First-principles data

CaRuRhC<sub>2</sub> in I-4m2, tetragonal, substitutional Ag impurity at the Ru site (Ag<sub>Ru</sub>), 1 in every 5 substituted by PBEsol -> N(E) within ~0.4 eV of E<sub>F</sub> 0.299 states/eV per atom
MgHgZn<sub>2</sub>Se<sub>2</sub>S<sub>2</sub> in Cm, monoclinic by vdW-DF-C09 -> computed bandgap 0.98 eV